Computed values

crystal	space group	method	result
tetragonal FeNi₄Zn₅	No. 123	r2SCAN + spin-orbit coupling	orbital moment μL of Fe for spins parallel to the c axis 0.062 Bohr magnetons; local orbital moment on Fe for spin quantisation along the a axis 0.064 Bohr magnetons
hexagonal MnCuGa	No. 194	r2SCAN + spin-orbit coupling	orbital moment μL of Mn for spins parallel to the c axis 0.008 Bohr magnetons; local orbital moment on Mn for spin quantisation along the a axis 0.007 Bohr magnetons
orthorhombic Mn₂FeSi	No. 47	r2SCAN + spin-orbit coupling	local orbital moment on Fe for spin quantisation along the a axis 0.043 Bohr magnetons; orbital moment μL of Fe for spins parallel to the c axis 0.041 Bohr magnetons
rhombohedral Y₂Ni₁₅Ga₂	No. 166	r2SCAN + spin-orbit coupling	orbital moment μL of Y for spins parallel to the c axis -0.005 Bohr magnetons; local orbital moment on Y for spin quantisation along the a axis -0.005 Bohr magnetons
orthorhombic Co₂Pt	No. 62	r2SCAN + spin-orbit coupling	Pt orbital moment for magnetization along the b axis 0.095 Bohr magnetons; local orbital moment on Pt for spin quantisation along the a axis 0.086 Bohr magnetons
Rb2CaMnCl6	Fm-3m	r2SCAN + spin-orbit coupling	orbital magnetic moment of manganese with spins along [1 1 1̄] 0.004 Bohr magnetons; orbital magnetic moment of manganese with spins along [1 1̄ 0] 0.004 Bohr magnetons
monoclinic GdO₂	No. 12	r2SCAN + spin-orbit coupling	local orbital moment on Gd with [1 0 0.02] as the spin quantisation axis 0.015 Bohr magnetons; Gd orbital moment for magnetization along the b axis 0.016 Bohr magnetons
CoIrPt2	R3m	r2SCAN + spin-orbit coupling	orbital moment μL of Co for spins parallel to the c axis 0.129 Bohr magnetons; orbital moment μL of Ir for spins parallel to the c axis 0.033 Bohr magnetons; local orbital moment on Co for spin quantisation along the a axis 0.055 Bohr magnetons; local orbital moment on Ir for spin quantisation along the a axis 0.058 Bohr magnetons